NiCuBaAs₂ [I4̄m2] / SevenNet-l3i5 (machine-learned potential) (remark: without LO-TO splitting) / highest optical phonon frequency at Γ 205 cm⁻¹
ordered Mg₀.₂Zn₀.₈S [R3m] / PET-OMat-S (machine-learned potential) (remark: without LO-TO splitting) / highest optical phonon frequency at Γ 385 cm⁻¹
In₄NP₂As [R3m] / PET-OMat-S+D3(BJ) (machine-learned potential) (remark: without LO-TO splitting) / highest optical phonon frequency at Γ 480 cm⁻¹
NiCoGeSi [Pmc2₁] / MACE-MPA-0 (machine-learned potential) (remark: without LO-TO splitting) / highest optical phonon frequency at Γ 344 cm⁻¹